We ran SCAN+rVV10 on a (100)-oriented AlCd2AgSe4 surface (space group I-42m) (15.0 Å film) and found that its IP is 6.2 eV.

We ran HSE06 hybrid DFT on a neutral tellurium monovacancy (V(Te)) (6-fold site) in a sheet of Bi2Sb2S3Te3 (20-atom cell) and found that its IP is 4.8 eV.